Calculated properties

According to DFT-r2SCAN, Al substituting for Co at the Σ3 (112)[1-10] symmetric tilt grain boundary in fluorite CoSi2 (solute concentration per unit boundary area: 2.89 nm⁻²) (remark: the solute changed the boundary's structure) has a shortest Al-Co distance of 2.32 Å, a shortest Al-Si distance of 2.48 Å, a Bader charge of the Al solute of 1.98 e and an expansion normal to the boundary, relative to the clean one of 0.18 Å.

According to LAK on r2SCAN geometries, a Ga atom (bonded to 5 O at 1.84 to 1.97 Å) in amorphous Ga2O3 (quenched structure 1, no defects) (remark: such values missed their lab check; a learned potential made the glass) has a quadrupole coupling C_Q of ⁷¹Ga of 18.8 MHz.

According to scalar-relativistic CCSD(T), an isolated neutral La–Hf atom pair (b = 0 trajectory on the lowest electronic state found, as a function of relative translational energy) (remark: not checked against measurements) has a distance of closest approach (at 1000 eV) of 0.751 Å.

At the ωB97M-V/SMD//B3LYP-D4 level, the aqueous cleavage of the Si-O bond of Si(OH)2F-OSi(OH)3 (a cluster model of SiO2) by water (helped by H2PO4⁻) (3 further explicit waters, etchant at 1 mol/L, associative path) (remark: this method missed its lab check) shows an electronic energy of the reactant complex relative to the separated reactants of -89.5 kJ/mol, an electronic energy of the first transition state relative to the separated reactants (Si-O forms) of -56.3 kJ/mol, an electronic energy of the first intermediate relative to the separated reactants (adduct) of -66.8 kJ/mol, an electronic energy of the second transition state relative to the separated reactants (2 H transfers) of -47.5 kJ/mol, an electronic energy of the second intermediate relative to the separated reactants (adduct) of -56.5 kJ/mol and an electronic energy of the third transition state relative to the separated reactants (H transfer) of -33.1 kJ/mol.

At the ωB97M-V//ωB97X-D3(BJ) level, the gas-phase dissociative ionization e⁻ + YCl3(NHMe2) → YCl3⁺ + HNMe2 + 2 e⁻ (remark: not checked against measurements) shows a thermochemical threshold energy at 0 K of 12.29 eV.

At the a collision-limit estimate on PBE0-D3(BJ) level, the gas-phase reaction Ru(PhEt)(cod) → Ru(cod) + PhEt (PhEt: ethylbenzene, cod: 1,5-cyclooctadiene) (remark: not checked against measurements) shows a log10 of an upper bound on the high-pressure rate constant in s⁻¹ (200 °C) of -6.6, a log10 of an upper bound on the high-pressure rate constant in s⁻¹ (300 °C) of -1.9 and a log10 of an upper bound on the high-pressure rate constant in s⁻¹ (400 °C) of 1.4.

At the HSE06 on r2SCAN geometries level, the non-dissociated screw dislocation in Ge (space group Fd-3m) (Burgers vector 1/2⟨110⟩, line along ⟨110⟩, core structure: shuffle set, in the middle of a six-membered ring, dipole array with cores 19 Å apart) (remark: this method missed its lab check; the cell has little or no gap, so it may not be converged) shows a highest filled level above the bulk valence band (with a bulk gap of 0.77 eV) of 0.20 eV and a lowest empty level above the bulk valence band (with a bulk gap of 0.77 eV) of 0.31 eV.

According to RPBE//rev-vdW-DF2, SiHI2(ads) → SiI2(ads) + H(ads) on Ni-terminated δ-Ni2Si(100) (axes b < a < c) has an activation barrier from the adsorbed reactant of 0.29 eV.

According to r2SCAN on HSE06 geometries, a vacancy of Mg in MgO (space group Fm-3m) (charge -1, spin 1/2, about C4v symmetry, nucleus: O with 5 Mg at 1.99 to 2.06 Å, 3.06 Å from the atom with the most spin, mean of 4 alike) (remark: HSE06, which gave the structure, may spread the hole too far) has a quadrupole coupling eQVzz/h of ¹⁷O of 0.96 MHz and a net spin on the atom (in its Voronoi cell) of 0.048 electrons.

According to HSE06+rVV10 on r2SCAN+rVV10 geometries, single Co atom on Se-deficient freestanding monolayer 1T-HfSe2, one Se atom removed from the top surface (remark: the same calculation in r2SCAN+rVV10 missed its lab check) has a binding energy (at its deepest site, against the free atom, positive if bound) of 3.05 eV, an energy relative to the free atom (at the transition state for passing through) of -2.18 eV, an energy relative to an adatom on the pristine sheet (at its deepest site) of -0.41 eV and an energy relative to an adatom on the pristine sheet (at the transition state for passing through) of 0.46 eV.

At the PBE0-D3(BJ)//ωB97X-D3(BJ) level, the gas-phase ion-pair formation e⁻ + SiOClBr → SiClBr⁺ + O⁻ + e⁻ (remark: not checked against measurements) shows a thermochemical threshold energy at 0 K of 13.23 eV.

According to ωB97M-V/C-PCM//B3LYP-D4, hydrolytic cleavage of the gallium–phosphorus bond of the GaP model compound Ga(OH)2(H2O)-PH2 by H2O in an aqueous medium (no further explicit waters, etchant at 1 mol/L, hydrolysis) (remark: this method missed its lab check; includes the metal's uptake of water; the metal may hold too few waters) has a Gibbs energy of the reactant complex relative to the separated reactants (25 °C) of -2.8 kJ/mol, a Gibbs energy of the first transition state relative to the separated reactants (2 H transfers, 25 °C) of 82.3 kJ/mol, a Gibbs energy of the intermediate relative to the separated reactants (with the bond whole and no new group other than water on the metal, 25 °C) of 15.1 kJ/mol and a Gibbs energy of the product complex relative to the separated reactants (25 °C) of 4.5 kJ/mol.

According to r2SCAN on HSE06 geometries, an oxygen self-interstitial in corundum (Al2O3) (charge +1, spin 1/2, about C1 symmetry, nucleus: O with 1 O at 1.33 Å and 1 Al at 1.76 Å, part of the defect and with the most spin) has a quadrupole coupling eQVzz/h of ¹⁷O of 15.3 MHz and a net spin on the atom (in its Voronoi cell) of 0.508 electrons.

According to DFT-r2SCAN, a regular C-C bond with added F near the interface of SiO2 on the polar faces of 4H-SiC (model 4) (distance from interface 1 1.1 Å, within 4H-SiC, (0001) Si-face in contact with SiO2) (remark: one site in one model; the passivant doesn't stay bonded at the defect; not checked against measurements) has a binding energy (positive if bound) relative to interstitial F 7.2 Å into the 4H-SiC (Fermi level at mid-gap of 4H-SiC) of 3.06 eV and a binding energy (positive if bound) relative to interstitial F 7.2 Å into the 4H-SiC (Fermi level at the CBM of 4H-SiC) of 3.06 eV.

At the HSE06-D3(BJ)//r2SCAN+rVV10 level, the etch step (*N)2SiF2 + HF(g) + HF(g) → (*N)SiF3 + *NH + HF(g) (HF breaking the Si-N back bond, with a second HF as the proton's relay; once the site has reacted with 1 HF) on amorphous Si3N4 surface with 4.3 F/nm² and 4.3 NH/nm² (Si site with initial bond lengths Si-F 1.58, 1.58 Å and Si-N 1.72, 1.74 Å, breaking the 1.72 Å bond, 1.16 nm² cell) (remark: not checked against measurements; its edge-sharing tetrahedra may be unusually reactive; one patch of a glass that a learned potential made; one site of one small amorphous model; the surface is metastable, as it has a lower form) shows a reaction energy (from the separated reactants to the separated products) of -0.93 eV and a reaction energy (from the separated reactants to the adsorbed products, before desorption) of -1.65 eV.

According to transition-state theory on optB88-vdW//r2SCAN+rVV10, the reaction O-H* + WCl5 → O-WCl4* + HCl at a full inhibitor layer of acetic acid (bound by AcOH + OH* → C2H3O2* + H2O; 3.4 per nm²), less one molecule per cell, on amorphous SiO2 with 4.1 OH per nm² (1.45 nm² cell, gas at 10 Pa) (remark: not checked against measurements; an unconfirmed saddle; one patch of a glass that a learned potential made; the slab has a lower form; with estimated vibrations) has a log10 of the net rate per site in s⁻¹, ignoring competing reactions (250 °C) of -0.1, a log10 of the net rate per site in s⁻¹, ignoring competing reactions (400 °C) of -0.2 and a log10 of the net rate per site in s⁻¹, ignoring competing reactions (550 °C) of -0.3.

According to ωB97X-D3(BJ), the transition state for the gas-phase protolysis reaction AlH(CH3)2 + H2O2 → Al(CH3)2(OOH) + H2 (along the singlet reaction coordinate) has a magnitude of the imaginary frequency of 1099 cm-1, a Al-H distance (additional bond between the two reactants) of 1.83 Å, a Al-H Mayer bond order (additional bond between the two reactants) of 0.19 and a total Hirshfeld charge on the first reactant's atoms of 0.02 e.

According to HSE06 on r2SCAN geometries, an O atom (bonded to 3 In and 1 Zn at 1.89 to 2.23 Å) in amorphous In-Ga-Zn-O (In:Ga:Zn = 10:1:1) (quenched structure 2, no defects) (remark: such values missed their lab check; a learned potential made the glass) has a quadrupole coupling C_Q of ¹⁷O of 1.13 MHz.

According to harmonic transition-state theory on optB88-vdW//rev-vdW-DF2, the reaction Si2H6* → SiH3SiH2* + H* on Ru(0001) precovered with 5.9 O per nm² (1.02 nm² cell) (remark: the same calculation in rev-vdW-DF2 missed its lab check on clean surfaces' barriers; an adsorbate has partly split; it may split as it lands) has a log10 of the forward rate constant in s⁻¹ (200 °C) of 12.9, a log10 of the forward rate constant in s⁻¹ (300 °C) of 12.9 and a log10 of the forward rate constant in s⁻¹ (400 °C) of 13.0.

At the DFT-r2SCAN level, the Σ11 (332)[1-10] symmetric tilt grain boundary in CsCl-type RuAl (remark: not checked against measurements) shows a work of separation of 4.39 J/m².

At the ωB97X-D3(BJ) level, gaseous Pd(allyl)(OH) (name: (allyl)(hydroxo)palladium) shows a Hirshfeld charge on the Pd atom of 0.57 e, a Hirshfeld charge on the allyl ligand of -0.14 e and a Hirshfeld charge on the hydroxo ligand of -0.43 e.

At the rev-vdW-DF2//r2SCAN+rVV10 level, the reaction NH3(g) → NH2* + H* (dissociative adsorption; NH2 goes to the Si atom and H to the C atom) at an atom of a step's edge and the lower terrace's nearest (bare C and bare Si) on otherwise H-covered 4H-SiC(0001) with bilayer steps (2.62 nm² cell) (remark: not checked against measurements) shows an adsorption energy before reaction (negative if bound) of -0.27 eV and a reaction energy (from the separated reactants to the product) of -3.97 eV.

According to RPBE, MoIr3 (space group P63/mmc) (remark: not checked against measurements) has a product ρλ of resistivity and mean free path (constant mean free path, along a) of 9.75 ×10⁻¹⁶ Ω m², a product ρλ of resistivity and mean free path (constant mean free path, along c) of 8.63 ×10⁻¹⁶ Ω m² and a product ρλ of resistivity and mean free path (constant mean free path, averaged over directions) of 9.35 ×10⁻¹⁶ Ω m².

At the DFT-r2SCAN level, an oxygen vacancy near the a-Al2O3/β-Ga2O3(-201) interface (3.1 Å into the β-Ga2O3 from interface 2, at a site bonded to 3 Ga) (remark: one site in one model; shallow levels aren't counted) shows a stable charge with the Fermi level at the VBM of β-Ga2O3 of 2 e and a stable charge with the Fermi level at the CBM of β-Ga2O3 of 0.00 e.

At the r2SCAN with spin–orbit coupling + Boltzmann transport with a constant relaxation time level, Nb4NiSi (space group P4/mcc) (r2SCAN structure) (remark: the same calculation in r2SCAN missed its lab check on Hall coefficients for a constant mean free path; so anisotropic that a polycrystal's value can lie far from the mean) shows an ordinary weak-field Hall coefficient at 295 K (negative if electron-like) (field along a) of 1.88 ×10⁻¹⁰ m³/C, an ordinary weak-field Hall coefficient at 295 K (negative if electron-like) (field along c) of 2.41 ×10⁻¹⁰ m³/C and an ordinary weak-field Hall coefficient at 295 K (negative if electron-like) (averaged over directions) of 2.06 ×10⁻¹⁰ m³/C.

At the ωB97M-V/SMD//B3LYP-D4 level, splitting of Si(CH3)(OH)2–OSiH3 (a cluster mimicking low-k organosilica) at the Si–O bond by H2F3⁻ under aqueous conditions (3 extra explicit H2O, [etchant] = 1 M, associative pathway) (remark: this method missed its lab check) shows an electronic energy of the product complex relative to the separated reactants of -53.9 kJ/mol.

At the ωB97M-V//ωB97X-D3(BJ) level, gaseous C5F12 (name: perfluoropentane) (remark: not checked against measurements) shows an adiabatic electron affinity (the anion is much stretched) of 0.16 eV and an anion vertical detachment energy (the anion is much stretched) of 3.22 eV.

At the RPBE//rev-vdW-DF2 level, the reaction Ti(CH3CH(CH3)O)4* → Ti(CH3CH(CH3)O)3* + CH3CH(CH3)O* on Si-terminated C54-TiSi2(111) precovered with 17.6 Ti per nm² (periodic surface cell of 1.82 square nanometres) (remark: an adsorbed state may be short-lived; only an estimate, as no saddle converged) shows an activation barrier from the adsorbed reactant of 0.19 eV.

According to r2SCAN+rVV10 with PBEsol's Born charges and ε∞, Ruddlesden-Popper Sr2TiO4 with 2 Hf for Ti in 4 formula units (lowest arrangement found, stress-free, space group P21/c, the ideal Ruddlesden-Popper cell's axes a ≤ b, single domain at 0 K and fixed strain) (remark: this method missed its lab check) has a mean static permittivity of 31.2, a static permittivity along a of 37.9, a static permittivity along b of 37.9 and a static permittivity along c of 17.8.

According to CCSD(T)//ωB97X-D3(BJ), gaseous Pd(CO) (name: carbonylpalladium) (remark: not checked against measurements) has a vertical ionization energy of 8.66 eV, an adiabatic ionization energy of 8.57 eV, a vertical electron affinity of 0.51 eV, an adiabatic electron affinity of 0.57 eV and an anion vertical detachment energy of 0.55 eV.

At the r2SCAN+rVV10 level, the reaction O-H* + Ru(acac)3 → O-Ru(acac)2* + Hacac (Ru(acac)3 = tris(acetylacetonato)ruthenium) on a-Ta2O5 slab with 4.7 surface OH per nm² (1.27 nm² periodic slab model) (remark: not checked against measurements; one patch of a glass that a learned potential made; the slab has a lower form) shows a reaction energy (from the separated reactants to the adsorbed products) of -1.54 eV, a reaction energy (from the separated reactants to the separated products) of 0.28 eV and a desorption energy of the gaseous product of 1.81 eV.

At the r2SCAN-D4//ωB97X-D3(BJ) level, the unimolecular decomposition of RuBr2(g) to RuBr(g) and Br(g) (remark: not checked against measurements; includes a large, rough spin-orbit shift) shows a bond dissociation energy at 0 K of 3.62 eV.